Calculated properties

With DFT (r2SCAN), we obtain for manganese borohydride (#142) a slope of E_g versus pressure of -93.1 meV/GPa, a calculated volume deformation potential of the band gap a_V of 2.67 eV, a calculated change in the smallest direct energy gap per unit volumetric strain of 2.67 eV, a d ln μ/d ln V of the magnetic moment μ of 0.07 and a bulk modulus (K) of 28.7 GPa.
With DFT (r2SCAN), we obtain for BaCuInS3 (#63) a slope of E_g versus pressure of 55.9 meV/GPa, a calculated volume deformation potential of the band gap a_V of -3.21 eV, a calculated change in the smallest direct energy gap per unit volumetric strain of -3.18 eV and a bulk modulus (K) of 57.4 GPa.
Calculations on LiThF5 (#88) with DFT (r2SCAN) yield a slope of E_g versus pressure of 43.2 meV/GPa, a calculated volume deformation potential of the band gap a_V of -3.56 eV, a calculated change in the smallest direct energy gap per unit volumetric strain of -3.40 eV and a bulk modulus (K) of 82.6 GPa.
Calculations on Ba3Bi4 (#43) with r2SCAN+rVV10 yield a slope of E_g versus pressure of -57.8 meV/GPa, a calculated volume deformation potential of the band gap a_V of 1.59 eV and a bulk modulus (K) of 27.5 GPa.